N12 gives CaAl2PtPb in Fmm2 a DOS within ~0.4 eV of EF of 0.332 states/eV per atom. r2SCAN predicts that intermetallic NiPtPd₈Bi₂ in #12 (at 4.5 GPa) has a DOS within ~0.4 eV of EF of 0.792 states/eV per atom. r2SCAN predicts that Al₃N₂As in #156 (on the lattice of Al3N2P) has a DOS within ~0.4 eV of EF of 0.095 states/eV per atom. WC gives Re7Os in P-6m2 a DOS within ~0.4 eV of EF of 0.801 states/eV per atom.